PET-OMAD-S (machine-learned potential) run on PdAg4 (Immm) finished: VRH shear modulus G = 41.42 GPa, modulus of elasticity (Hill average) = 112.1 GPa, highest Γ-point phonon frequency of the simulation cell = 180.3 cm⁻¹, VRH Poisson's ratio = 0.353, longitudinal sound velocity vl (polycrystalline) = 4.055 km/s, shear sound speed (polycrystalline) = 1.935 km/s